DFT-PBEsol gives ZrNbPd2Si4 [No. 6] an E_form of -0.53 eV per atom.
GAM predicts that Be2Zn2STe3 [R3m] has an E_form of -0.14 eV per atom.